Simulation summary

r2SCAN gives an O atom (bonded to 1 In, 1 Ga and 2 Zn; 2.71 Å from the defect) at interstitial H (charge -1; as H on metal; nearest metals Zn at 1.7 Å, In at 1.9 Å, Zn at 2.7 Å, In at 2.9 Å and Ga at 3.3 Å) in amorphous InGaZnO4 (remark: such values missed their lab check; a learned potential made the glass; usually not the lowest form at this charge; includes a lasting rearrangement of the glass) a ¹⁷O NMR quadrupolar coupling parameter C_Q of 2.31 MHz and an asymmetry parameter of the nuclear quadrupole interaction of 0.72.